Within hybrid DFT (HSE06), Cu2ZnCdGa2S6 (P1) is found to have a formation energy of -0.76 eV per atom. a (110)-oriented Ti2CoPd surface (#123) (slab thickness = 9.9 Å) was studied in DFT-LDA, where its net magnetic moment equals 0.00 μB per atom.